rVV10 gives NbPt₄Se₈Te₂ (P3m1) a lowest optical phonon at the zone centre (negative if imaginary) of 16.39 cm⁻¹.
rev-vdW-DF2 gives Bi₂S₂Te (Immm) a lowest optical phonon at the zone centre (negative if imaginary) of -39.95 cm⁻¹.
PET-OMAD-S (machine-learned potential) gives Mg2CdHgSe4 (I-42m) a lowest optical phonon at the zone centre (negative if imaginary) of 28.92 cm⁻¹.
PET-OMat-S (machine-learned potential) gives Ni₄AgAl₅ (P4/mmm) a lowest optical phonon at the zone centre (negative if imaginary) of 63.69 cm⁻¹.
PET-OMat-S (machine-learned potential) predicts that Fe3GaGe2 (P6/mmm) has a lowest optical phonon at the zone centre (negative if imaginary) of 82.81 cm⁻¹.
DFT-PBEsol gives CrW₂CN₂ (I4/mmm) a lowest optical phonon at the zone centre (negative if imaginary) of -77.54 cm⁻¹.
CHGNet 0.3.0 (machine-learned potential) predicts that CoMn₂NbO₆ (P1) has a lowest optical phonon at the zone centre (negative if imaginary) of 90.39 cm⁻¹.
DFT-PBEsol predicts that La₂Ir₄GaSn₃ (P4̄m2) has a lowest optical phonon at the zone centre (negative if imaginary) of 33.67 cm⁻¹.